First-principles data

SCAN+rVV10 run on GaAl3SbAs3 (R3m), -3.6% uniaxial strain along [1-100] finished: E(ε) − E(0) = 10.76 meV/atom, uniaxial stress (+ tensile, − compressive) = -4.046 GPa